First-principles data

Rb2ZnI4 [P21/m], (011) surface, ending in Rb over I by r2SCAN+rVV10 -> surface energy σ 0.15 J/m²
orthorhombic Y2Al(101) surface [Pnma, no. 62], top layer Y, then Al and 2 Y by r2SCAN -> surface energy σ 1.18 J/m²
orthorhombic Sr3GaP3(100) surface [Cmce, no. 64], top layer 2 Sr, then 2 P by r2SCAN+rVV10 -> surface energy σ 0.62 J/m²
CsYP2O7 [P21/c], (001) surface, ending in O over O and Cs by r2SCAN -> surface energy σ 0.56 J/m²
cubic TiV2O4(100) surface [Fd-3m, no. 227], top layer a half layer of V2O4, then Ti by r2SCAN+U -> surface energy σ 1.78 J/m²
hexagonal Li2O2 [P63/mmc], (10-12) surface, ending in O over Li by r2SCAN -> surface energy σ 1.06 J/m²
tetragonal BaPd2Sb2(101) surface [I4/mmm, no. 139], top layer a half layer of Ba, then Pd by r2SCAN+rVV10 -> surface energy σ 0.89 J/m²
cubic BaMoO3(110) surface, top layer a half layer of O, then BaMoO by r2SCAN -> surface energy σ 1.40 J/m²